Computed values

SiH3(N(CC(F)(F)F)CC(F)(F)F), 200 °C was studied in PBE-D3, where its energy at the saddle point on the oxide surface equals 0.56 eV, its reaction energy on oxide equals -0.56 eV, its log₁₀(selectivity for oxide) equals 0.74 and its common logarithm of the covered fraction of the less reactive surface equals -0.37.

V3GaB5 [P-3m1] was studied in r2SCAN, where its volume equals 9.1 Å^3/atom.

In2CrGeO8 [Amm2, no. 38] was studied in r2SCAN, where its E_f equals -1.76 eV atom⁻¹.

the barium silver antimonide BaAgSb [P4/nmm, no. 129] was studied in r²SCAN+rVV10, where its ρ_calc equals 6.59 g cm⁻³, its energy relative to the most stable decomposition products equals 91 meV/atom, its cohesive energy equals 3.56 eV atom⁻¹ and its electronic DOS g(EF) equals 0.06 per eV per atom.

Within r²SCAN, gallium-doped silicon with a dopant concentration of 10^19.9 cm⁻³, grown at 960 °C under a hydrogen partial pressure of 10^−3.5 bar and subsequently annealed at 400 °C (remark: in holes, at the solubility limit) is found to have a log10 of the maximum achievable doping in cm⁻³ of 20.19.

Within PBE, the Au overlayer formed on −2%-strained Pd(100) at T = 320 K and F = 0.15 ML s⁻¹ is found to have an Ea for step descent of 0.483 eV.

Within r²SCAN, Ge:Ga ([Ga] = 10^20 cm⁻³) grown at 900 °C is found to have a log10 of the p-type carrier density in 1/cm³ of 20.00, an acceptor ionization energy of 0.00847 eV and a thermodynamic supersaturation of -0.715 eV.

1H-CaAlSi [P-6m2, no. 187] was studied in r2SCAN, where its ρ_calc equals 2.37 g cm⁻³, its energy relative to the most stable decomposition products equals -3 meV/atom, its cohesive energy equals 3.90 eV atom⁻¹ and its electronic DOS g(EF) equals 0.32 per eV per atom.